DFT results

Crystal & Symmetry & Method & Remark & Bulk modulus [GPa] \\
\hline
Cs3LaSc2S6 & Cm & PBEsol & - & 45 \\
AgPt2Cu & Pmmm, orthorhombic & EAM (force field) & - & 210 \\
Pb2BiI & R-3m, rhombohedral & PBEsol & - & 34 \\
Sc2Ti3Ir & R-3m, rhombohedral & HSE06 & - & 118 \\
Ti5Cu3 & P-4m2, tetragonal & PBEsol & - & 135 \\
Ba2NiPt2 & P-3m1, trigonal & PBEsol & - & 26 \\
ordered Zr0.5Ti1.5Pd & Amm2, orthorhombic & PBEsol & - & 148 \\
ordered Cs2.5Rb0.5Au2I & C2/m, monoclinic & MACE-MPA-0 (machine-learned potential) & - & 8 \\
VPd & P2/m, monoclinic & PBEsol & - & 223 \\
LiAlC2O6 & R-3, rhombohedral & PBEsol & - & 84 \\
ordered HgSn0.5Si0.5As2 & I-42m, tetragonal & PBEsol & - & 60 \\
SbInSe2 & R-3m, rhombohedral & PBEsol & - & 46 \\
ordered GeS0.75Te0.25 & C2/m, monoclinic & PET-OMAD-S (machine-learned potential) & - & 65 \\
AuCu4In & P3m1, trigonal & PBEsol & - & 130 \\
AuRhO2 & P63/mmc & PBEsol & - & 193 \\
NBT & Pmm2, orthorhombic & PBEsol & doubtful: it relaxed to a cell whose proportions differ from the given one's by over 8% & 85 \\